Simulation summary

Formula  Symmetry  System  Theory  Remark  Compression modulus [GPa]  experiment
Cs2AuCuTeSe  C2/m  2 + 2 superlattice  GGA-PBEsol  -  14  -
Ta2Mo3W3  Pmmn  2/2 superlattice  PET-OMAD-S (machine-learned potential)  -  254  -
Au2In2Bi  P-3m1  -  PET-MAD-S 1.6 (machine-learned potential)  -  68  -
CaPd2Al  Pmmn  -  MACE-MPA-0 (machine-learned potential)  -  44  -
Nb2AlGa  I-4m2  1 + 1 superlattice  PET-OMat-S (machine-learned potential)  -  144  -
MoWPt4Pd4  P2/m  1 + 1 superlattice  MACE-MPA-0 (machine-learned potential)  -  252  -
Ca2VO3  P-3m1  -  MACE-MPA-0 (machine-learned potential)  not the ground state  124  -
Hf2ZnN  Cmcm  -  PET-OMat-S (machine-learned potential)  -  151  -
TiMgGa  P6_3/mmc  -  HSE  -  93  -
CsKTlGaPb2  Pm  2/2 superlattice  PET-OMat-S (machine-learned potential)  -  14  -
AgInS2  R-3m  -  r²SCAN  -  76  AgInS2 (chalcopyrite, I-42d): bulk modulus 54.1 GPa
Sr2LiCuP2  Pmm2  1/1 superlattice  GGA-PBEsol  -  57  -
USi2  I41/amd  -  r²SCAN  -  146  -
Fe3AlGe2  P4/mmm  -  PET-OMat-S (machine-learned potential)  -  177  -
Ca2Sn2AsP  P4mm  -  HSE  -  48  -
Co2V2Se3S3  P-1  2/2 superlattice  MACE-MPA-0 (machine-learned potential)  -  67  -